{"formula": "Ti₁₂HfNiO₂₈", "sg": "C2/m", "xc": "r2SCAN+U", "average volume per atom [Å3/atom]": 10.5}